Lu<sub>3</sub>Se<sub>2</sub>Si in Immm, orthorhombic by r2SCAN → formation energy with respect to competing phases -31 meV per atom, DOS(E<sub>F</sub>) 0.26 per eV per atom
MnAlSi (manganese aluminum silicide) in I4mm, tetragonal, temperature: 300, grain: 20, mass of: Al, mass: 69.7 by Boltzmann equation in r²SCAN, with Al's mass set to 69.7 → orientation-averaged phonon thermal conductivity at 300 K from the Boltzmann transport equation using r²SCAN and a modified mass for one element 20.19 W/m-K, largest eigenvalue of κ<sub>lat</sub> (r2SCAN, phonon BTE, T = 300 K, one element's mass altered) 21.98 W/m-K, lowest directional κ<sub>L</sub> at 300 K (r2SCAN, phonon BTE, mass of one element altered) 16.60 W/m-K, κ<sub>lat</sub> anisotropy ratio (max/min) at 300 K from the r2SCAN phonon BTE with mass substitution on a single element 1.32, orientationally averaged lattice thermal conductivity κ<sub>l</sub> at 300 K with monoisotopic elements and mass substitution on one species (Peierls–Boltzmann equation, r2SCAN) 20.32 W/m-K, average phonon linewidth-to-frequency ratio at 300 K from the r2SCAN Boltzmann transport equation with the mass of one element modified 0.60 %
Cu<sub>2</sub>NiO<sub>4</sub>Si in P2/m, monoclinic by r²SCAN+U → bulk modulus K 186 GPa
PrFeOS2 in Pbcm by r2SCAN (remark: 4f moments left out) → magnetic moment per atom 0.00 μB per atom
DyScS3 in Pnma by r²SCANh (remark: 4f levels left out) → theoretical E<sub>g</sub>^dir 2.90 eV, theoretical electronic band gap E<sub>g</sub> with SOC included 2.72 eV
Cs<sub>3</sub>In<sub>5</sub>Cl<sub>12</sub> (cesium indium chloride) in Im-3m, cubic, (211) surface plane by r²SCAN+rVV10 → work function Φ 3.79 eV
Zn<sub>2</sub>SnS<sub>4</sub> (zinc tin sulfide) in I-42m, tetragonal by r²SCAN, static, by perturbation theory → powder-averaged static SHG coefficient 19.37 pm/V, largest static nonlinear optical coefficient d for parallel polarisations 26.46 pm/V
distrontium cerate in Pnma, orthorhombic by r2SCAN → magnetic moment per atom 0.00 μB per atom
LaZnSi (lanthanum zinc silicide) in P-6m2, hexagonal by isotropic Eliashberg theory in r²SCAN → r2SCAN superconducting transition temperature from isotropic Eliashberg theory 2.3 K
CaLa<sub>3</sub>Te<sub>4</sub> (calcium lanthanum telluride) in Pm-3m, cubic by r²SCAN+rVV10 → principal plasma energy ratio ħω_p,mid/ħω_p,max 1, planar-surface α<sub>s</sub> 58 %, light transmittance τ<sub>v</sub> of a layer of thickness 200 nm under daylight illumination 6 %, plasmonic quality factor −ε<sub>1</sub>/ε<sub>2</sub> at 555 nm 0.00, optical reflectivity at a wavelength of 555 nm 10 %, polarization contrast in reflectance at 555 nm 0 points
ZnTiTeO6 in P42nm, No. 102, temperature: 300 by Boltzmann equation in PET-MAD, on a structure that the potential relaxed and DFT didn't → lattice thermal conductivity along the most conductive direction at 300 K from the Boltzmann transport equation with a machine-learned potential 7.95 W/m-K, min. principal κ<sub>L</sub> (300 K, BTE, MLIP) 7.83 W/m-K, κ<sub>ph</sub> anisotropy ratio (max/min, 300 K, MLFF + BTE) 1.02, direction-averaged LTC in the isotopically pure limit at 300 K (MLP-based phonon BTE) 8.00 W/m-K, fractional contribution of the wave-like channel to κ<sub>ph</sub> at T = 300 K from the BTE using a machine-learning potential (MLP) 6.58 %, 4ph share of the total scattering rate of heat-carrying phonons at 300 K (phonon BTE with an ML potential) 5.8 %
intermetallic Mn<sub>5</sub>Sn<sub>7</sub>(111) surface in I4mm, tetragonal by r2SCAN → γ<sub>surf</sub> 0.71 J m-2
CaGe2B2O8 in P-3, temperature: 300 by Boltzmann equation in PET-MAD, on a structure that the potential relaxed and DFT didn't → mean lattice thermal conductivity κ<sub>L</sub> at 300 K (BTE, machine learning potential) 3.20 W/m-K, lattice thermal conductivity along the most conductive direction at 300 K from the Boltzmann transport equation with a machine-learned potential 3.41 W/m-K, min. principal κ<sub>L</sub> (300 K, BTE, MLIP) 2.79 W/m-K, κ<sub>ph</sub> anisotropy ratio (max/min, 300 K, MLFF + BTE) 1.22, direction-averaged LTC in the isotopically pure limit at 300 K (MLP-based phonon BTE) 3.24 W/m-K, average phonon linewidth-to-frequency ratio at 300 K from the Boltzmann transport equation with a machine-learned interatomic potential 4.50 %
Fe7Ga5Al19 in R3 by r2SCAN → V/N 13.9 A^3/atom
Ag2PdO2 in Immm, temperature: 300 by r²SCAN+rVV10 → lattice contribution to the thermal conductivity at 300 K, maximized over direction (Boltzmann equation, r2SCAN functional) 8.78 W/m-K, isotopically pure average lattice thermal conductivity at 300 K (r2SCAN, BTE) 4.75 W/m-K, fractional four-phonon contribution to the inverse lifetime of heat-carrying phonons at 300 K from Boltzmann transport theory at the r2SCAN level 21.8 %, cutoff MFP giving half of the total lattice thermal conductivity at 300 K by the BTE with the r2SCAN meta-GGA 6.0 nm, aa component of the lattice thermal conductivity tensor at 300 K (BTE with r2SCAN force constants) 8.78 W/m-K, b-axis lattice thermal conductivity at 300 K from the Boltzmann transport equation with r2SCAN 4.43 W/m-K
InTe<sub>2</sub> (indium telluride) in P-3m1, trigonal by r²SCAN+rVV10 → rigidity modulus 15 GPa, E-modulus 40 GPa
Ga<sub>2</sub>TaNb<sub>3</sub>O<sub>12</sub> (gallium tantalum niobium oxide) in Cmmm, orthorhombic, (010) surface plane by r2SCAN → γ<sub>surf</sub> 0.87 J m-2
CsKSb (cesium potassium antimonide) in R-3m, rhombohedral by r²SCAN+rVV10 → aa component of the lattice thermal conductivity tensor at 300 K (BTE with r2SCAN force constants) 0.54 W/m-K, b-axis lattice thermal conductivity at 300 K from the Boltzmann transport equation with r2SCAN 0.54 W/m-K, κ<sub>L</sub>,c(300 K) from DFT (r2SCAN) + phonon BTE 0.43 W/m-K, cutoff MFP giving half of the total lattice thermal conductivity at 300 K by the BTE with the r2SCAN meta-GGA 13.4 nm, isotopically pure average lattice thermal conductivity at 300 K (r2SCAN, BTE) 0.50 W/m-K, fractional four-phonon contribution to the inverse lifetime of heat-carrying phonons at 300 K from Boltzmann transport theory at the r2SCAN level 15.2 %
F<sub>2</sub>Na<sub>2</sub>S<sub>2</sub>Sn in R-3m, rhombohedral by r2SCAN → V/N 19.5 A^3/atom
NaGeN in P63mc, (10-10) surface by r2SCAN → γ<sub>surf</sub> 0.95 J m-2
AlCuP<sub>4</sub>Si<sub>2</sub> in I-4, tetragonal by HSE06 → smallest vertical energy difference, up to 5 eV, between the electron band and the next band near the conduction band edge in HSE06 0.12 eV
4H-aluminum nitride in P6<sub>3</sub>mc, hexagonal by r2SCAN → ion-clamped dielectric constant 4.24, frequency of the lowest Γ-point optical mode 172 cm-1, maximum zone-center phonon frequency with LO-TO splitting 917 cm-1, average frequency of the IR-active modes 662 cm-1; vs observed: AlN (zinc blende, F-43m): electronic permittivity = 4.2
Y<sub>6</sub>Al<sub>2</sub>C (yttrium aluminum carbide) in Fm-3m, cubic, spin-orbit: if heavy by isotropic Eliashberg theory in r²SCAN → superconducting critical temperature T<sub>c</sub> from the isotropic Eliashberg equations 0.6 K
As<sub>2</sub>MgO<sub>6</sub> in P4<sub>2</sub>/mnm, tetragonal by HSE06 → theoretical band-gap energy 2.86 eV
Nd2ScInO6 in P31m by r²SCAN+rVV10 (remark: 4f levels left out) → theoretical band-gap energy 3.16 eV
V<sub>2</sub>MoSe (vanadium molybdenum selenide) in P4/nmm, tetragonal by r2SCAN (remark: the magnetic order is undecided) → magnetic moment per atom 0.11 μB per atom
Ge<sub>5</sub>Mg<sub>2</sub>N<sub>8</sub> in P2<sub>1</sub>/m, monoclinic by r2SCAN → ρ 4.89 g/cm³, formation energy with respect to competing phases 84 meV per atom, cohesive energy per atom 4.46 eV/atom
NaTaO<sub>2</sub> (sodium tantalum oxide) in P6<sub>3</sub>/mmc, hexagonal, (0001) surface plane by r2SCAN → work function Φ 2.49 eV
yttrium chloride in R-3c, rhombohedral by HSE06 → theoretical band-gap energy 5.98 eV
Ba4ZnGa12Sn4P6 in I-43m, (110) surface by r2SCAN → γ<sub>surf</sub> 0.64 J m-2
intermetallic Ni<sub>2</sub>Cu<sub>3</sub>Be<sub>4</sub>Ga in P4/mmm, tetragonal by r2SCAN → V/N 9.9 A^3/atom
Bi<sub>6</sub>O<sub>12</sub>Po in R-3, rhombohedral by r2SCAN → ρ 9.00 g/cm³, formation energy with respect to competing phases 24 meV per atom, cohesive energy per atom 3.81 eV/atom